Computed values

| Compound | System | Functional | Remark | Surface energy (mean of both faces, relative to the crystal and free O2 at 0 K) [J/m²] | Energy relative to the bulk monoclinic (P21/c) phase and free O2 at 0 K [meV per cation] | Energy of the crystal that it was cut from relative to the bulk monoclinic (P21/c) phase [meV per cation] | Energy change from the bare film (per O added as a peroxide, taking up O2, negative if favorable) [eV] | Magnitude of the difference between its faces' vacuum levels [eV] |
|---|---|---|---|---|---|---|---|---|
| free-standing (001) slab of tetragonal (P42/nmc) ZrO₂ with 6 cation layers | indices referred to a 3.6 × 3.6 × 5.2 Å cell, 2 O adsorbed as peroxide per 26 Å² surface cell on each side | r2SCAN on r2SCAN+rVV10 geometries | not checked against measurements | 1.92 | 595.7 | 79.8 | 0.431 | 0.00 |